Simulation summary

formula; symmetry; case; theory; result
Bi2Br3Cl3; R32; -; r2SCAN+rVV10; "DOS effective mass of electrons m_de 1.17 mₑ; effective electron mass m_n* in the direction of lowest mass 0.51 mₑ; m*_e along the heaviest axis 0.51 mₑ; splitting between the lowest and next conduction bands at the conduction band minimum 0.77 eV; hole DOS mass 0.40 mₑ; minimum eigenvalue of the hole effective-mass tensor 0.42 mₑ"
calcium metatantalate; No. 162; -; HSE06; formation energy from the elements -3.1 eV per atom
La₂IO₆Cl; No. 1; -; r²SCAN; cell volume per atom 16 Å^3/atom
bismuth oxyselenide; No. 139; -; HSE06; theoretical band gap 1.1 eV
CdNaF₃; No. 63; -; r2SCAN, of the electrons alone, at long wavelengths; "refractive index 1.498; Δn 0.044"
zinc titanium nitride; No. 26; -; r²SCAN; cell volume per atom 12 Å^3/atom
PdPbF₆; No. 148; -; r²SCAN; theoretical band gap 2.0 eV
NaGaI3Cl; P21/c; -; PBEsol; total magnetic moment per atom 0.0 Bohr magnetons per atom
LuCsS₂; No. 194; -; HSE06; total magnetic moment per atom 0.0 Bohr magnetons per atom
Nb₃TaO₁₀; No. 1; -; r²SCAN; formation energy from the elements -2.9 eV per atom
BeOHF; No. 9; -; r²SCAN; total magnetic moment per atom 0.0 Bohr magnetons per atom
manganese silicon phosphide; No. 122; -; r2SCAN+rVV10, averaged at 300 K; ⟨m_h*⟩ 1.45 mₑ
BeSO4; P-43n; -; HSE06, on the structure from r2SCAN+rVV10, of the electrons alone, at long wavelengths; "index of refraction calculated with HSE06 1.427; optical birefringence from the HSE06 hybrid functional 0.000"
RbAsH₂; No. 38; -; r2SCAN+rVV10; total magnetic moment per atom 0.0 Bohr magnetons per atom
Li₅NCl₂; No. 187; -; r2SCAN, of the electrons alone, at long wavelengths; "refractive index 1.822; Δn 0.008"
CaPdF4; I41/a; temperature: 300; Boltzmann equation in PET-MAD (on a structure that the potential relaxed and DFT didn't); "average κ_L at 300 K (MLIP, BTE) 2.30 W m⁻¹ K⁻¹; largest principal value of the lattice thermal conductivity tensor at 300 K (machine learning interatomic potential, phonon BTE) 2.90 W m⁻¹ K⁻¹; LTC in the most thermally resistive direction at 300 K from the phonon Boltzmann equation with MLIP force constants 1.30 W m⁻¹ K⁻¹; ratio of κ_L along the most conductive direction to that along the least conductive at 300 K (Boltzmann transport, ML interatomic potential) 2.29; isotopically pure mean κ_L at 300 K (MLIP, BTE) 2.30 W m⁻¹ K⁻¹; avg. phonon linewidth/frequency (300 K, BTE, ML potential) 6.7 %"